Relaxed structures from a DFT study of SiHMe3 adsorbed on bare Ta(110)

They can include metastable forms and reference structures, such as a clean host or a free molecule. Learned potentials proposed many of the starting structures, and made any amorphous part.

A slab (C3H10SiTa64), relaxed in r2SCAN+rVV10 with the first 32 atoms held:
78
Lattice="11.4097 0 0 -3.8032 10.7572 0 0 0 28" pbc="T T F"
Ta 0.951 1.345 5
Ta 3.803 1.345 5
Ta 6.656 1.345 5
Ta 9.508 1.345 5
Ta 0 4.034 5
Ta 2.852 4.034 5
Ta 5.705 4.034 5
Ta 8.557 4.034 5
Ta -0.951 6.723 5
Ta 1.902 6.723 5
Ta 4.754 6.723 5
Ta 7.606 6.723 5
Ta -1.902 9.412 5
Ta 0.951 9.412 5
Ta 3.803 9.412 5
Ta 6.656 9.412 5
Ta 0 0 7.329
Ta 2.852 0 7.329
Ta 5.705 0 7.329
Ta 8.557 0 7.329
Ta -0.951 2.689 7.329
Ta 1.902 2.689 7.329
Ta 4.754 2.689 7.329
Ta 7.606 2.689 7.329
Ta -1.902 5.379 7.329
Ta 0.951 5.379 7.329
Ta 3.803 5.379 7.329
Ta 6.656 5.379 7.329
Ta -2.852 8.068 7.329
Ta 0 8.068 7.329
Ta 2.852 8.068 7.329
Ta 5.705 8.068 7.329
Ta 3.805 1.345 9.645
Ta 6.656 1.345 9.647
Ta 9.51 1.339 9.639
Ta 0.948 1.35 9.638
Ta 0 4.026 9.617
Ta 8.559 4.028 9.644
Ta 7.603 6.724 9.649
Ta -1.902 9.42 9.643
Ta 6.653 9.419 9.619
Ta 2.857 4.048 9.661
Ta 5.709 4.035 9.662
Ta -0.947 6.722 9.651
Ta 1.913 6.729 9.675
Ta 4.745 6.718 9.678
Ta 0.95 9.413 9.659
Ta 3.804 9.4 9.668
Ta 2.813 0.043 11.895
Ta 5.676 0.023 11.886
Ta 7.64 2.649 11.895
Ta -0.933 2.697 11.875
Ta 1.918 2.701 11.869
Ta 4.783 2.657 11.886
Ta 6.747 5.332 11.88
Ta -1.89 5.379 11.891
Ta 0.92 5.371 11.86
Ta -2.854 8.073 11.881
Ta -0.083 8.125 11.874
Ta 5.718 8.068 11.88
Ta 4.744 10.752 11.881
Ta 7.584 10.752 11.866
Ta 3.831 5.37 12.034
Ta 2.859 8.078 12.058
H 2.327 6.281 12.912
H 2.04 8.558 14.03
H 3.873 4.563 14.136
Si 4.381 7.2 14.172
C 2.796 8.128 14.748
C 4.212 5.398 14.797
H 6.701 7.391 15.134
H 5.9 8.967 15.13
H 5.179 5.073 15.186
C 5.748 7.899 15.284
H 3.114 9 15.323
H 2.193 7.466 15.375
H 3.474 5.382 15.605
H 5.427 7.737 16.32

A slab (C3H10SiTa64), relaxed in r2SCAN+rVV10 with the first 32 atoms held:
78
Lattice="11.4097 0 0 -3.8032 10.7572 0 0 0 28" pbc="T T F"
Ta 0.951 1.345 5
Ta 3.803 1.345 5
Ta 6.656 1.345 5
Ta 9.508 1.345 5
Ta 0 4.034 5
Ta 2.852 4.034 5
Ta 5.705 4.034 5
Ta 8.557 4.034 5
Ta -0.951 6.723 5
Ta 1.902 6.723 5
Ta 4.754 6.723 5
Ta 7.606 6.723 5
Ta -1.902 9.412 5
Ta 0.951 9.412 5
Ta 3.803 9.412 5
Ta 6.656 9.412 5
Ta 0 0 7.329
Ta 2.852 0 7.329
Ta 5.705 0 7.329
Ta 8.557 0 7.329
Ta -0.951 2.689 7.329
Ta 1.902 2.689 7.329
Ta 4.754 2.689 7.329
Ta 7.606 2.689 7.329
Ta -1.902 5.379 7.329
Ta 0.951 5.379 7.329
Ta 3.803 5.379 7.329
Ta 6.656 5.379 7.329
Ta -2.852 8.068 7.329
Ta 0 8.068 7.329
Ta 2.852 8.068 7.329
Ta 5.705 8.068 7.329
Ta 3.805 1.347 9.645
Ta 6.661 1.338 9.647
Ta 9.513 1.343 9.636
Ta 0.951 1.356 9.634
Ta 0 4.031 9.618
Ta 2.859 4.043 9.641
Ta 8.557 4.032 9.644
Ta -1.9 9.421 9.64
Ta 5.708 4.038 9.65
Ta -0.956 6.723 9.65
Ta 1.907 6.725 9.661
Ta 4.752 6.727 9.681
Ta 7.602 6.729 9.655
Ta 0.95 9.411 9.66
Ta 3.8 9.395 9.68
Ta 6.644 9.409 9.651
Ta 2.823 0.048 11.895
Ta 5.666 0.026 11.882
Ta 8.552 -0.001 11.863
Ta 11.398 0.002 11.85
Ta -0.936 2.706 11.875
Ta 1.914 2.702 11.869
Ta 4.771 2.677 11.889
Ta 7.624 2.658 11.891
Ta 6.726 5.336 11.879
Ta -1.886 5.369 11.896
Ta 0.914 5.376 11.87
Ta 3.839 5.382 11.926
Ta -2.829 8.074 11.875
Ta -0.079 8.114 11.88
Ta 5.742 8.079 12.034
Ta 2.837 8.046 12.06
H 2.357 6.255 12.918
H 2.087 8.675 14.008
H 6.563 8.588 14.066
Si 4.319 7.146 14.182
C 2.805 8.196 14.736
C 5.89 8.047 14.778
H 3.371 4.96 15.029
H 5.132 4.996 15.179
C 4.226 5.597 15.263
H 6.536 7.328 15.284
H 3.167 9.048 15.314
H 2.153 7.576 15.355
H 5.591 8.832 15.477
H 4.124 5.928 16.302

A slab (C3H10SiTa64), relaxed in r2SCAN+rVV10 with the first 32 atoms held:
78
Lattice="11.4097 0 0 -3.8032 10.7572 0 0 0 28" pbc="T T F"
Ta 0.951 1.345 5
Ta 3.803 1.345 5
Ta 6.656 1.345 5
Ta 9.508 1.345 5
Ta 0 4.034 5
Ta 2.852 4.034 5
Ta 5.705 4.034 5
Ta 8.557 4.034 5
Ta -0.951 6.723 5
Ta 1.902 6.723 5
Ta 4.754 6.723 5
Ta 7.606 6.723 5
Ta -1.902 9.412 5
Ta 0.951 9.412 5
Ta 3.803 9.412 5
Ta 6.656 9.412 5
Ta 0 0 7.329
Ta 2.852 0 7.329
Ta 5.705 0 7.329
Ta 8.557 0 7.329
Ta -0.951 2.689 7.329
Ta 1.902 2.689 7.329
Ta 4.754 2.689 7.329
Ta 7.606 2.689 7.329
Ta -1.902 5.379 7.329
Ta 0.951 5.379 7.329
Ta 3.803 5.379 7.329
Ta 6.656 5.379 7.329
Ta -2.852 8.068 7.329
Ta 0 8.068 7.329
Ta 2.852 8.068 7.329
Ta 5.705 8.068 7.329
Ta 0.961 1.34 9.639
Ta 9.515 1.346 9.645
Ta 3.803 1.356 9.644
Ta -0.95 6.72 9.643
Ta 1.903 6.723 9.647
Ta -1.906 9.41 9.63
Ta 0.946 9.409 9.642
Ta 6.666 9.412 9.621
Ta 6.657 1.345 9.653
Ta 0.008 4.032 9.65
Ta 2.86 4.031 9.652
Ta 5.697 4.041 9.683
Ta 8.56 4.026 9.659
Ta 4.758 6.719 9.658
Ta 7.595 6.711 9.658
Ta 3.807 9.413 9.655
Ta 2.842 0.012 11.852
Ta 7.694 2.618 11.865
Ta -0.898 2.665 11.897
Ta 1.909 2.694 11.881
Ta -1.854 5.353 11.877
Ta 0.951 5.401 11.886
Ta 3.843 5.367 11.948
Ta -0.029 8.062 11.893
Ta 2.788 8.104 11.877
Ta 5.704 8.094 11.881
Ta 8.553 8.061 11.858
Ta 1.922 10.738 11.866
Ta 4.787 10.742 11.896
Ta 7.606 10.738 11.882
Ta 4.725 2.659 12.021
Ta 6.659 5.378 12.049
H 5.259 6.47 12.952
H 4.92 1.633 13.98
H 7.616 5.401 14.019
Si 5.148 4.296 14.191
C 5.078 2.46 14.722
C 6.88 4.934 14.727
H 6.004 2.186 15.232
H 7.446 4.115 15.175
H 3.931 6.262 15.193
H 2.949 4.793 15.281
H 4.232 2.339 15.402
C 3.963 5.185 15.37
H 6.733 5.723 15.469
H 4.312 5.023 16.396

A slab (C3H10SiTa64), relaxed in r2SCAN+rVV10 with the first 32 atoms held:
78
Lattice="11.4097 0 0 -3.8032 10.7572 0 0 0 28" pbc="T T F"
Ta 0.951 1.345 5
Ta 3.803 1.345 5
Ta 6.656 1.345 5
Ta 9.508 1.345 5
Ta 0 4.034 5
Ta 2.852 4.034 5
Ta 5.705 4.034 5
Ta 8.557 4.034 5
Ta -0.951 6.723 5
Ta 1.902 6.723 5
Ta 4.754 6.723 5
Ta 7.606 6.723 5
Ta -1.902 9.412 5
Ta 0.951 9.412 5
Ta 3.803 9.412 5
Ta 6.656 9.412 5
Ta 0 0 7.329
Ta 2.852 0 7.329
Ta 5.705 0 7.329
Ta 8.557 0 7.329
Ta -0.951 2.689 7.329
Ta 1.902 2.689 7.329
Ta 4.754 2.689 7.329
Ta 7.606 2.689 7.329
Ta -1.902 5.379 7.329
Ta 0.951 5.379 7.329
Ta 3.803 5.379 7.329
Ta 6.656 5.379 7.329
Ta -2.852 8.068 7.329
Ta 0 8.068 7.329
Ta 2.852 8.068 7.329
Ta 5.705 8.068 7.329
Ta 0.944 1.345 9.619
Ta 3.802 1.347 9.649
Ta 6.662 1.345 9.644
Ta 9.514 1.345 9.639
Ta 8.557 4.033 9.646
Ta 7.607 6.722 9.645
Ta -1.909 9.411 9.643
Ta 3.811 9.416 9.617
Ta 6.649 9.413 9.638
Ta 0.012 4.038 9.668
Ta 2.855 4.044 9.678
Ta 5.705 4.03 9.662
Ta -0.952 6.724 9.659
Ta 1.9 6.711 9.675
Ta 4.742 6.714 9.66
Ta 0.953 9.41 9.651
Ta -0.003 0.023 11.866
Ta 2.847 -0.001 11.881
Ta 4.828 2.619 11.88
Ta -0.95 2.7 11.881
Ta 1.905 2.676 11.88
Ta 7.655 2.671 11.895
Ta 6.695 5.362 11.886
Ta 9.477 5.398 11.885
Ta 5.699 8.049 11.869
Ta -0.082 8.127 11.874
Ta 2.849 8.099 11.86
Ta 8.504 8.091 11.895
Ta 1.905 10.746 11.891
Ta 4.753 10.739 11.875
Ta 3.82 5.356 12.033
Ta 0.944 5.369 12.059
H 2.46 6.47 12.912
H 0.219 5.981 14.033
H 4.593 5.581 14.139
Si 2.277 4.225 14.173
C 0.875 5.41 14.749
C 3.922 4.98 14.799
H 2.861 1.968 15.131
H 1.11 2.208 15.129
H 4.55 4.173 15.181
C 2.069 2.702 15.282
H 0.158 4.819 15.323
H 1.298 6.197 15.378
H 3.694 5.675 15.612
H 2.118 3.056 16.318

A slab (C3H10SiTa64), relaxed in r2SCAN+rVV10 with the first 32 atoms held:
78
Lattice="11.4097 0 0 -3.8032 10.7572 0 0 0 28" pbc="T T F"
Ta 0.951 1.345 5
Ta 3.803 1.345 5
Ta 6.656 1.345 5
Ta 9.508 1.345 5
Ta 0 4.034 5
Ta 2.852 4.034 5
Ta 5.705 4.034 5
Ta 8.557 4.034 5
Ta -0.951 6.723 5
Ta 1.902 6.723 5
Ta 4.754 6.723 5
Ta 7.606 6.723 5
Ta -1.902 9.412 5
Ta 0.951 9.412 5
Ta 3.803 9.412 5
Ta 6.656 9.412 5
Ta 0 0 7.329
Ta 2.852 0 7.329
Ta 5.705 0 7.329
Ta 8.557 0 7.329
Ta -0.951 2.689 7.329
Ta 1.902 2.689 7.329
Ta 4.754 2.689 7.329
Ta 7.606 2.689 7.329
Ta -1.902 5.379 7.329
Ta 0.951 5.379 7.329
Ta 3.803 5.379 7.329
Ta 6.656 5.379 7.329
Ta -2.852 8.068 7.329
Ta 0 8.068 7.329
Ta 2.852 8.068 7.329
Ta 5.705 8.068 7.329
Ta 0.944 1.345 9.619
Ta 3.802 1.347 9.649
Ta 6.662 1.345 9.644
Ta 9.513 1.345 9.639
Ta 8.557 4.033 9.646
Ta 7.607 6.722 9.645
Ta -1.909 9.411 9.643
Ta 3.81 9.415 9.617
Ta 6.649 9.413 9.638
Ta 0.012 4.038 9.667
Ta 2.855 4.044 9.678
Ta 5.705 4.029 9.662
Ta -0.952 6.724 9.659
Ta 1.9 6.712 9.674
Ta 4.742 6.714 9.661
Ta 0.953 9.41 9.651
Ta -0.003 0.022 11.865
Ta 2.846 -0.001 11.881
Ta 4.827 2.619 11.88
Ta -0.95 2.7 11.88
Ta 1.903 2.677 11.881
Ta 7.654 2.672 11.895
Ta 6.694 5.362 11.887
Ta 9.476 5.398 11.885
Ta 5.699 8.048 11.87
Ta -0.082 8.127 11.874
Ta 2.85 8.1 11.861
Ta 8.503 8.091 11.895
Ta 1.905 10.747 11.891
Ta 4.753 10.738 11.875
Ta 3.82 5.354 12.031
Ta 0.944 5.37 12.057
H 2.462 6.468 12.913
H 0.22 5.998 14.023
Si 2.264 4.225 14.175
H 4.58 5.571 14.155
C 0.872 5.427 14.744
C 3.912 4.962 14.809
H 2.806 1.953 15.125
H 1.061 2.23 15.129
H 4.539 4.148 15.177
C 2.031 2.704 15.281
H 0.15 4.847 15.322
H 1.301 6.216 15.366
H 3.689 5.645 15.634
H 2.091 3.054 16.318

A slab (C3H10SiTa64), relaxed in r2SCAN+rVV10 with the first 32 atoms held:
78
Lattice="11.4097 0 0 -3.8032 10.7572 0 0 0 28" pbc="T T F"
Ta 0.951 1.345 5
Ta 3.803 1.345 5
Ta 6.656 1.345 5
Ta 9.508 1.345 5
Ta 0 4.034 5
Ta 2.852 4.034 5
Ta 5.705 4.034 5
Ta 8.557 4.034 5
Ta -0.951 6.723 5
Ta 1.902 6.723 5
Ta 4.754 6.723 5
Ta 7.606 6.723 5
Ta -1.902 9.412 5
Ta 0.951 9.412 5
Ta 3.803 9.412 5
Ta 6.656 9.412 5
Ta 0 0 7.329
Ta 2.852 0 7.329
Ta 5.705 0 7.329
Ta 8.557 0 7.329
Ta -0.951 2.689 7.329
Ta 1.902 2.689 7.329
Ta 4.754 2.689 7.329
Ta 7.606 2.689 7.329
Ta -1.902 5.379 7.329
Ta 0.951 5.379 7.329
Ta 3.803 5.379 7.329
Ta 6.656 5.379 7.329
Ta -2.852 8.068 7.329
Ta 0 8.068 7.329
Ta 2.852 8.068 7.329
Ta 5.705 8.068 7.329
Ta 0.944 1.345 9.619
Ta 3.801 1.348 9.649
Ta 6.662 1.345 9.644
Ta 9.513 1.345 9.639
Ta 8.557 4.033 9.646
Ta 7.607 6.722 9.645
Ta -1.909 9.411 9.643
Ta 3.81 9.416 9.617
Ta 6.649 9.413 9.638
Ta 0.012 4.038 9.668
Ta 2.855 4.044 9.678
Ta 5.705 4.03 9.662
Ta -0.952 6.724 9.659
Ta 1.9 6.711 9.674
Ta 4.742 6.714 9.66
Ta 0.953 9.41 9.651
Ta -0.003 0.022 11.866
Ta 2.846 -0.001 11.881
Ta 4.827 2.62 11.879
Ta -0.95 2.699 11.88
Ta 1.904 2.678 11.881
Ta 7.654 2.672 11.895
Ta 6.696 5.363 11.886
Ta 9.477 5.398 11.885
Ta 5.699 8.049 11.869
Ta -0.082 8.127 11.874
Ta 2.849 8.101 11.86
Ta 8.504 8.091 11.896
Ta 1.905 10.747 11.891
Ta 4.752 10.738 11.875
Ta 3.82 5.356 12.03
Ta 0.944 5.371 12.057
H 2.459 6.469 12.909
H 0.217 5.986 14.027
H 4.583 5.595 14.148
Si 2.275 4.226 14.173
C 0.876 5.419 14.744
C 3.921 4.978 14.802
H 2.846 1.968 15.132
H 1.097 2.22 15.139
H 4.556 4.171 15.169
C 2.061 2.707 15.286
H 0.161 4.834 15.325
H 1.304 6.21 15.365
H 3.693 5.659 15.627
H 2.12 3.064 16.321

A slab (C3H10SiTa64), relaxed in r2SCAN+rVV10 with the first 32 atoms held:
78
Lattice="11.4097 0 0 -3.8032 10.7572 0 0 0 28" pbc="T T F"
Ta 0.951 1.345 5
Ta 3.803 1.345 5
Ta 6.656 1.345 5
Ta 9.508 1.345 5
Ta 0 4.034 5
Ta 2.852 4.034 5
Ta 5.705 4.034 5
Ta 8.557 4.034 5
Ta -0.951 6.723 5
Ta 1.902 6.723 5
Ta 4.754 6.723 5
Ta 7.606 6.723 5
Ta -1.902 9.412 5
Ta 0.951 9.412 5
Ta 3.803 9.412 5
Ta 6.656 9.412 5
Ta 0 0 7.329
Ta 2.852 0 7.329
Ta 5.705 0 7.329
Ta 8.557 0 7.329
Ta -0.951 2.689 7.329
Ta 1.902 2.689 7.329
Ta 4.754 2.689 7.329
Ta 7.606 2.689 7.329
Ta -1.902 5.379 7.329
Ta 0.951 5.379 7.329
Ta 3.803 5.379 7.329
Ta 6.656 5.379 7.329
Ta -2.852 8.068 7.329
Ta 0 8.068 7.329
Ta 2.852 8.068 7.329
Ta 5.705 8.068 7.329
Ta 3.803 1.344 9.634
Ta 9.522 1.341 9.634
Ta 0.955 1.351 9.634
Ta 0.011 4.039 9.637
Ta 2.854 4.042 9.635
Ta -0.958 6.727 9.642
Ta 1.903 6.725 9.648
Ta -1.902 9.415 9.642
Ta 6.658 1.336 9.656
Ta 5.709 4.035 9.652
Ta 8.562 4.034 9.655
Ta 4.749 6.731 9.678
Ta 7.605 6.721 9.655
Ta 0.943 9.413 9.654
Ta 3.801 9.395 9.664
Ta 6.646 9.397 9.664
Ta 2.841 0.039 11.889
Ta 5.651 0.051 11.885
Ta 7.67 2.629 11.885
Ta -0.908 2.694 11.881
Ta 1.897 2.709 11.868
Ta 4.774 2.689 11.899
Ta 6.702 5.304 11.9
Ta -1.864 5.367 11.896
Ta 0.946 5.4 11.892
Ta 3.804 5.417 11.915
Ta -2.839 8.05 11.868
Ta -0.078 8.095 11.887
Ta 4.77 10.722 11.853
Ta 7.605 10.743 11.859
Ta 2.804 8.071 12
Ta 5.71 8.07 12.09
H 5.194 4.392 12.919
H 2.024 8.823 13.902
H 6.434 8.528 14.088
Si 4.097 7.114 14.159
C 5.739 7.934 14.74
C 2.692 8.321 14.664
H 2.994 5.133 15.235
H 6.369 7.166 15.191
H 3.111 9.158 15.228
H 4.753 4.969 15.298
H 1.977 7.774 15.284
C 3.929 5.677 15.38
H 5.468 8.67 15.502
H 3.933 6.099 16.391

A slab (C3H10SiTa64), relaxed in r2SCAN+rVV10 with the first 32 atoms held:
78
Lattice="11.4097 0 0 -3.8032 10.7572 0 0 0 28" pbc="T T F"
Ta 0.951 1.345 5
Ta 3.803 1.345 5
Ta 6.656 1.345 5
Ta 9.508 1.345 5
Ta 0 4.034 5
Ta 2.852 4.034 5
Ta 5.705 4.034 5
Ta 8.557 4.034 5
Ta -0.951 6.723 5
Ta 1.902 6.723 5
Ta 4.754 6.723 5
Ta 7.606 6.723 5
Ta -1.902 9.412 5
Ta 0.951 9.412 5
Ta 3.803 9.412 5
Ta 6.656 9.412 5
Ta 0 0 7.329
Ta 2.852 0 7.329
Ta 5.705 0 7.329
Ta 8.557 0 7.329
Ta -0.951 2.689 7.329
Ta 1.902 2.689 7.329
Ta 4.754 2.689 7.329
Ta 7.606 2.689 7.329
Ta -1.902 5.379 7.329
Ta 0.951 5.379 7.329
Ta 3.803 5.379 7.329
Ta 6.656 5.379 7.329
Ta -2.852 8.068 7.329
Ta 0 8.068 7.329
Ta 2.852 8.068 7.329
Ta 5.705 8.068 7.329
Ta 0.947 1.34 9.639
Ta 3.803 1.343 9.649
Ta 9.508 1.345 9.645
Ta -0.002 4.033 9.649
Ta 4.757 6.727 9.648
Ta 7.606 6.724 9.648
Ta -1.902 9.413 9.646
Ta 3.804 9.412 9.647
Ta 6.657 9.414 9.64
Ta 6.653 1.348 9.652
Ta 2.853 4.034 9.663
Ta 5.699 4.039 9.659
Ta 8.553 4.035 9.652
Ta -0.947 6.722 9.652
Ta 1.908 6.719 9.662
Ta 0.954 9.409 9.652
Ta 5.704 0.002 11.888
Ta 8.562 0.001 11.887
Ta 1.897 2.68 11.869
Ta 4.759 2.678 11.888
Ta 7.615 2.683 11.891
Ta 10.457 2.684 11.89
Ta -1.9 5.379 11.888
Ta 0.934 5.375 11.889
Ta 6.665 5.38 11.893
Ta -2.854 8.073 11.886
Ta -0.01 8.074 11.891
Ta 2.852 8.084 11.893
Ta 5.701 8.062 11.872
Ta -3.804 10.756 11.885
Ta -0.955 10.753 11.889
Ta 3.815 5.386 11.995
H 3.525 5.148 13.909
H 3.697 8.037 15.136
H 6.218 6.236 15.176
H 6.063 4.485 15.386
Si 3.834 5.568 15.36
H 2.094 7.33 15.382
C 5.659 5.452 15.694
C 3.144 7.265 15.676
H 3.258 3.25 15.993
H 1.817 4.269 15.959
C 2.872 4.24 16.243
H 3.209 7.49 16.745
H 5.838 5.567 16.768
H 2.936 4.368 17.326

A slab (C3H10SiTa64), relaxed in r2SCAN+rVV10 with the first 32 atoms held:
78
Lattice="11.4097 0 0 -3.8032 10.7572 0 0 0 28" pbc="T T F"
Ta 0.951 1.345 5
Ta 3.803 1.345 5
Ta 6.656 1.345 5
Ta 9.508 1.345 5
Ta 0 4.034 5
Ta 2.852 4.034 5
Ta 5.705 4.034 5
Ta 8.557 4.034 5
Ta -0.951 6.723 5
Ta 1.902 6.723 5
Ta 4.754 6.723 5
Ta 7.606 6.723 5
Ta -1.902 9.412 5
Ta 0.951 9.412 5
Ta 3.803 9.412 5
Ta 6.656 9.412 5
Ta 0 0 7.329
Ta 2.852 0 7.329
Ta 5.705 0 7.329
Ta 8.557 0 7.329
Ta -0.951 2.689 7.329
Ta 1.902 2.689 7.329
Ta 4.754 2.689 7.329
Ta 7.606 2.689 7.329
Ta -1.902 5.379 7.329
Ta 0.951 5.379 7.329
Ta 3.803 5.379 7.329
Ta 6.656 5.379 7.329
Ta -2.852 8.068 7.329
Ta 0 8.068 7.329
Ta 2.852 8.068 7.329
Ta 5.705 8.068 7.329
Ta 0.94 1.357 9.635
Ta 0 4.042 9.627
Ta 2.848 4.04 9.634
Ta 8.56 4.038 9.637
Ta -0.956 6.725 9.646
Ta 4.75 6.718 9.638
Ta 7.603 6.726 9.641
Ta 6.644 9.424 9.642
Ta 3.803 1.347 9.651
Ta 6.659 1.341 9.651
Ta 9.503 1.336 9.654
Ta 5.711 4.029 9.651
Ta 1.905 6.736 9.663
Ta -1.911 9.42 9.656
Ta 0.949 9.416 9.659
Ta 3.804 9.399 9.689
Ta 2.807 0.05 11.902
Ta 5.637 0.049 11.858
Ta 11.4 0.012 11.877
Ta -0.942 2.696 11.851
Ta 1.897 2.701 11.88
Ta 4.742 2.702 11.905
Ta 7.593 2.714 11.865
Ta -1.897 5.385 11.893
Ta 0.95 5.399 11.893
Ta 3.818 5.368 11.869
Ta 6.696 5.368 11.887
Ta -0.077 8.117 11.862
Ta 5.656 8.097 11.882
Ta 8.536 8.05 11.885
Ta 8.573 0.006 12.056
Ta 2.841 8.04 12.111
H 2.44 6.247 12.982
H 8.352 0.962 13.99
H 1.805 8.297 13.998
Si 4.439 8.996 14.176
C 8.328 0.093 14.702
C 2.668 8.433 14.709
H 9.234 0.23 15.296
H 7.453 0.313 15.318
H 5.502 7.054 15.331
H 2.732 7.502 15.272
H 6.587 8.45 15.329
C 5.548 8.138 15.443
H 2.277 9.221 15.358
H 5.213 8.401 16.452

A slab (C3H10SiTa64), relaxed in r2SCAN+rVV10 with the first 32 atoms held:
78
Lattice="11.4097 0 0 -3.8032 10.7572 0 0 0 28" pbc="T T F"
Ta 0.951 1.345 5
Ta 3.803 1.345 5
Ta 6.656 1.345 5
Ta 9.508 1.345 5
Ta 0 4.034 5
Ta 2.852 4.034 5
Ta 5.705 4.034 5
Ta 8.557 4.034 5
Ta -0.951 6.723 5
Ta 1.902 6.723 5
Ta 4.754 6.723 5
Ta 7.606 6.723 5
Ta -1.902 9.412 5
Ta 0.951 9.412 5
Ta 3.803 9.412 5
Ta 6.656 9.412 5
Ta 0 0 7.329
Ta 2.852 0 7.329
Ta 5.705 0 7.329
Ta 8.557 0 7.329
Ta -0.951 2.689 7.329
Ta 1.902 2.689 7.329
Ta 4.754 2.689 7.329
Ta 7.606 2.689 7.329
Ta -1.902 5.379 7.329
Ta 0.951 5.379 7.329
Ta 3.803 5.379 7.329
Ta 6.656 5.379 7.329
Ta -2.852 8.068 7.329
Ta 0 8.068 7.329
Ta 2.852 8.068 7.329
Ta 5.705 8.068 7.329
Ta 6.656 1.337 9.634
Ta 5.718 4.026 9.647
Ta 1.894 6.723 9.639
Ta 4.75 6.717 9.636
Ta 7.605 6.72 9.648
Ta 0.95 9.415 9.648
Ta 3.799 9.406 9.634
Ta 6.643 9.414 9.63
Ta 3.807 1.347 9.654
Ta 0.95 1.37 9.671
Ta 9.519 1.353 9.668
Ta 0.004 4.034 9.672
Ta 2.846 4.035 9.651
Ta 8.569 4.027 9.652
Ta -0.951 6.72 9.653
Ta -1.914 9.421 9.651
Ta 11.387 0.01 11.852
Ta 4.826 2.656 11.893
Ta 7.594 2.673 11.863
Ta 0.941 5.402 11.947
Ta 3.834 5.351 11.869
Ta 6.648 5.377 11.904
Ta 9.464 5.413 11.873
Ta 2.82 8.036 11.902
Ta -0.055 8.115 11.879
Ta 5.695 8.067 11.873
Ta 8.514 8.085 11.893
Ta -0.914 10.74 11.877
Ta 1.927 10.729 11.895
Ta 4.743 10.75 11.857
Ta 1.923 2.708 12.003
Ta -0.949 2.723 12.08
H 2.458 6.328 12.945
H 2.718 2.021 13.928
H 9.724 2.222 14.075
Si 0.609 3.682 14.162
C 2.066 2.547 14.687
C 10.41 2.804 14.745
H 9.766 3.544 15.223
H 1.647 5.709 15.234
H -0.118 5.848 15.216
H 1.686 1.727 15.3
H 2.779 3.143 15.261
C 0.714 5.156 15.349
H -0.705 2.049 15.479
H 0.673 4.761 16.37

A slab (C3H10SiTa64), relaxed in rev-vdW-DF2 with the first 32 atoms held:
78
Lattice="11.4314 0 0 -3.8105 10.7776 0 0 0 28.0532" pbc="T T F"
Ta 0.953 1.348 5.01
Ta 3.81 1.348 5.01
Ta 6.669 1.348 5.01
Ta 9.526 1.348 5.01
Ta 0 4.042 5.01
Ta 2.857 4.042 5.01
Ta 5.716 4.042 5.01
Ta 8.573 4.042 5.01
Ta -0.953 6.736 5.01
Ta 1.906 6.736 5.01
Ta 4.763 6.736 5.01
Ta 7.621 6.736 5.01
Ta -1.906 9.43 5.01
Ta 0.953 9.43 5.01
Ta 3.81 9.43 5.01
Ta 6.669 9.43 5.01
Ta 0 0 7.343
Ta 2.857 0 7.343
Ta 5.716 0 7.343
Ta 8.573 0 7.343
Ta -0.953 2.694 7.343
Ta 1.906 2.694 7.343
Ta 4.763 2.694 7.343
Ta 7.621 2.694 7.343
Ta -1.906 5.389 7.343
Ta 0.953 5.389 7.343
Ta 3.81 5.389 7.343
Ta 6.669 5.389 7.343
Ta -2.857 8.083 7.343
Ta 0 8.083 7.343
Ta 2.857 8.083 7.343
Ta 5.716 8.083 7.343
Ta 6.673 1.343 9.664
Ta 9.527 1.344 9.66
Ta 0.953 1.354 9.654
Ta 3.809 1.358 9.662
Ta 0 4.042 9.653
Ta 5.719 4.04 9.665
Ta 8.577 4.036 9.659
Ta 2.865 4.052 9.66
Ta -0.959 6.737 9.674
Ta 1.901 6.744 9.676
Ta 4.77 6.733 9.701
Ta 7.615 6.736 9.666
Ta -1.917 9.439 9.659
Ta 0.952 9.437 9.676
Ta 3.808 9.427 9.675
Ta 6.655 9.413 9.681
Ta 2.842 0.038 11.903
Ta 5.693 0.033 11.915
Ta 8.546 0.004 11.884
Ta -0.936 2.709 11.901
Ta 1.921 2.703 11.884
Ta 4.783 2.688 11.916
Ta 7.656 2.666 11.901
Ta -1.876 5.365 11.896
Ta 0.944 5.41 11.918
Ta 6.68 5.377 11.918
Ta -0.066 8.121 11.901
Ta 2.772 8.109 11.92
Ta 8.545 8.085 11.891
Ta 7.608 10.768 11.874
Ta 3.847 5.394 11.951
Ta 5.734 8.06 12.101
H 2.407 6.383 12.937
H 5.661 9 14.055
Si 5.431 6.253 14.271
C 5.513 8.13 14.763
H 7.883 5.798 14.868
H 3.699 4.581 15.106
H 3.021 6.227 15.134
H 6.864 4.362 15.159
C 6.896 5.46 15.213
C 3.934 5.639 15.291
H 4.576 8.379 15.285
H 6.362 8.248 15.455
H 4.233 5.738 16.35
H 6.781 5.752 16.273
